First-principles data

We ran HSE06 on a free-standing 2D crystal of NiSe2 and found that its calculated widest gap in the density of states around EF is 0.545 eV and its calculated occupied-unoccupied gap is 0.545 eV.